First-principles data

Crystal	Symmetry	System	Method	Result
Hf$_2$ZrTiO$_8$	#6	ε_[010] = +0.8%, uniaxial	GGA-PBEsol	longest distance from Ti to its first shell of neighbours 2.306 Å; mean transverse strain -0.195 %
HfV$_3$N$_4$	#65	-	GGA-PBEsol	density 8.691 g/cm³; mean distance to the nearest neighbour 2.072 Å; lattice constant a 5.904 Å; lattice constant b 8.405 Å; lattice constant c 2.983 Å; mean distance from the V site to its 6 nearest neighbours 2.082 Å
CoNi3Ge2Si2	Pm	+0.8% biaxial strain in the (010) plane	GGA-PBE	calculated band gap 0.00 eV
SrMg2Bi2	P-3m1	-2.4% uniaxial strain along [11-20]	PBE0@PBE	calculated band gap 1.70 eV
CdZnCl$_4$	#10	-	GW (G0W0 from PBE)	calculated smallest direct gap 5.649 eV
Bi-IV	#64	(100) plane strained biaxially by +1%, remaining dimensions unchanged	GGA-PBEsol	density of states within about 0.2 eV of the Fermi level 0.561 states/eV per atom; mean in-plane stress, positive in tension 1.161 GPa
SnGeO4	Cmmm	-	GGA-PBE	calculated smallest direct gap 0.628 eV
MgZnGeSe$_4$	#12	-	SevenNet-0 (machine-learned potential)	energy of formation -0.49 eV/atom